DFT results

compound, symmetry, system, theory, remark, result
orthorhombic K2SrCdBiSb, I2_12_12_1, -, HSE, -, calculated smallest direct gap 0.847 eV
alpha-ZrSi, Pnma, -, r²SCAN, without LO-TO splitting, top optical phonon 398 cm⁻¹
orthorhombic MgFeO4 (magnesium iron oxide), Pnc2, using the MgRuO4 cell parameters, r²SCAN, -, mean distance to the nearest neighbour 1.810 Å; mean distance from the Fe site to its 6 nearest neighbours 1.885 Å
orthorhombic ScGe (scandium germanide), Cmcm, [001]–[100] shear strain: +1.5%, WC, -, calculated band gap 0.00 eV
orthorhombic Rb2CdO2 (rubidium cadmium oxide), Ibam, -, HSE, -, calculated smallest direct gap 2.612 eV
orthorhombic Cs2Ni3Se4 (cesium nickel selenide), Fmmm, -, HSE, -, lattice constant a 6.213 Å; lattice constant b 10.56 Å; lattice constant c 15.23 Å; density 5.037 g/cm³; mean distance to the nearest neighbour 2.618 Å
tetragonal intermetallic Y3Rh2Ag, P4/mmm, -0.75% (001) biaxial strain, r²SCAN, -, "energy relative to the unstrained cell 0.983 meV/atom; mean in-plane stress, positive in tension -1.127 GPa"
orthorhombic Ti2VSi6 (titanium vanadium silicide), C222, -, LAK, doubtful: it includes the strain energy of another functional's geometry, energy of formation -0.39 eV per atom
Ba2IrZnN, P4/mmm, +2% uniaxial strain along [110], GGA-PBEsol, -, lowest optical phonon at the zone centre (negative if imaginary) 14.58 cm⁻¹
Ba2YTaO6, C2/m, -, GGA-PBEsol, -, volume 14.8 Å³ per atom
orthorhombic intermetallic TaRuNiCu, Pmmm, -, HSE, -, density of states within about 0.2 eV of the Fermi level 0.136 states/eV per atom
tetragonal intermetallic Au2AgCuIn2, P-4m2, -, WC, -, density of states within about 0.2 eV of the Fermi level 0.377 states/eV per atom
chalcopyrite AgInS2, -, -, r2SCAN+rVV10, -, energy of formation -0.61 eV per atom
hexagonal intermetallic LaAlSn, P-6m2, -, HSE, without LO-TO splitting, top optical phonon 317 cm⁻¹
trigonal Sc2O2Se, P-3m1, -, PET-MAD-S 1.6 (machine-learned potential), -, bulk modulus 132 GPa
fluorite-type PtAl2, Fm-3m, [001]–[110] shear strain: +1.12%, HSE, without LO-TO splitting, top optical phonon 297 cm⁻¹